Calculated properties

r2SCAN meta-GGA run on ScTi2N2 (Immm), (100) surface, 9.3 Å film finished: average nearest-neighbor distance = 2.061 angstrom, film thickness measured between the outermost atomic centers = 7.713 angstrom, shortest nearest-neighbor distance = 1.962 angstrom
r2SCAN meta-GGA run on Sc6MnAs2 (P-62m), (10-10) face, 6.2-Å-thick slab finished: average nearest-neighbor distance = 2.680 angstrom, film thickness measured between the outermost atomic centers = 4.674 angstrom, shortest nearest-neighbor distance = 2.580 angstrom
r2SCAN meta-GGA run on W5RuPt4 (P4/mmm), (110) face, 7.7-Å-thick slab finished: average nearest-neighbor distance = 2.625 angstrom, film thickness measured between the outermost atomic centers = 5.816 angstrom, shortest nearest-neighbor distance = 2.563 angstrom
DFT (PBEsol) run on DyMn2Ge2 (I4/mmm), (100) face, 7.8-Å-thick slab finished: average nearest-neighbor distance = 2.492 angstrom, film thickness measured between the outermost atomic centers = 6.133 angstrom, shortest nearest-neighbor distance = 2.342 angstrom